We ran MACE-MPA-0 (machine-learned potential) on Hg2Zn5S6Se (space group R3m) (-0.75% biaxial strain in the (0001) plane) and found that its strain energy is 0.841 meV/atom and its average in-plane stress (σ_xx + σ_yy)/2 (tensile > 0) is -0.809 GPa.
We ran bond-order (force field) on CdZnTe2 (space group R3m) (+2% uniaxial strain along [11-20], other dimensions held) and found that its strain energy is 2.819 meV/atom and its axial stress under uniaxial loading (tensile positive) is 1.449 GPa.
When rhombohedral RbLuSe2 (space group R-3m) (uniaxial strain ε = +1.5% along [0001]) is calculated with PBE, the strain energy is 1.216 meV/atom and the axial stress under uniaxial loading (tensile positive) is 0.887 GPa.
We ran EAM (force field) on orthorhombic Pt2NiAg2Cu7 (space group Pmm2) (-1% equibiaxial strain in (001)) and found that its strain energy is 0.795 meV/atom and its average in-plane stress (σ_xx + σ_yy)/2 (tensile > 0) is -1.001 GPa.
When tetragonal BaCaTi2O6 (space group P4/mmm) (ε = +2% along [001], all other strain components zero) is calculated with r²SCAN+SOC, the strain energy is 4.770 meV/atom and the axial stress under uniaxial loading (tensile positive) is 6.104 GPa.
When monoclinic YScAl2N4 (space group P2/m) (-1% equibiaxial strain in (001)) is calculated with SevenNet-0 (machine-learned potential), the strain energy is 2.914 meV/atom and the average in-plane stress (σ_xx + σ_yy)/2 (tensile > 0) is -4.332 GPa.
We ran PET-OMat-S+D3(BJ) (machine-learned potential) on Al4AsSb3 (space group R3m) (+1% biaxial strain in the (0001) plane) and found that its strain energy is 2.102 meV/atom and its average in-plane stress (σ_xx + σ_yy)/2 (tensile > 0) is 1.188 GPa.
When tetragonal TiRuO4 (space group P-42_1m) (-1% equibiaxial strain in (100)) is calculated with MACE-MPA-0 (machine-learned potential), the strain energy is 1.153 meV/atom and the average in-plane stress (σ_xx + σ_yy)/2 (tensile > 0) is -1.698 GPa.
When rutile-type ZrO2 (space group P42/mnm) (-1.2% biaxial strain in the (100) plane) is calculated with rigid-ion Morse (force field), the strain energy is 3.694 meV/atom and the average in-plane stress (σ_xx + σ_yy)/2 (tensile > 0) is -3.866 GPa.
We ran PET-OMat-S (machine-learned potential) on orthorhombic Ta10Ge3Si3 (space group Fmm2) (uniaxial strain ε = +2% along [001]) and found that its strain energy is 6.152 meV/atom and its axial stress under uniaxial loading (tensile positive) is 5.950 GPa.
We ran PET-MAD-S 1.6 (machine-learned potential) on tetragonal Sn3GeO8 (space group I-42m) ((001) biaxial strain, ε_∥ = +2.4%, ε_⊥ = 0) and found that its strain energy is 20.61 meV/atom and its average in-plane stress (σ_xx + σ_yy)/2 (tensile > 0) is 11.94 GPa.
We ran PET-OMAD-S (machine-learned potential) on monoclinic Li2HfO3 (space group C2/m) ((001) biaxial strain, ε_∥ = +3%, ε_⊥ = 0) and found that its strain energy is 18.62 meV/atom and its average in-plane stress (σ_xx + σ_yy)/2 (tensile > 0) is 8.737 GPa.
When R-Nb2O5 (space group C2/m) (ε = +1.5% along [010], all other strain components zero) is calculated with SevenNet-l3i5 (machine-learned potential), the strain energy is 2.799 meV/atom and the axial stress under uniaxial loading (tensile positive) is 4.036 GPa.
We ran SevenNet-l3i5 (machine-learned potential) on triclinic Li2BiAsF12 (space group P-1) (uniaxial strain ε = -1% along [001]) and found that its strain energy is 0.109 meV/atom and its axial stress under uniaxial loading (tensile positive) is -0.252 GPa.
We ran PET-MAD-S 1.6 (machine-learned potential) on monoclinic Mo3Ag (space group P2/m) (uniaxial strain ε = +1.5% along [100]) and found that its strain energy is 1.818 meV/atom and its axial stress under uniaxial loading (tensile positive) is 2.380 GPa.
When CuAu-ordered GaAlAs2 (space group P-4m2) (-2% biaxial strain in the (001) plane) is calculated with PET-OMat-S (machine-learned potential), the strain energy is 6.395 meV/atom and the average in-plane stress (σ_xx + σ_yy)/2 (tensile > 0) is -2.212 GPa.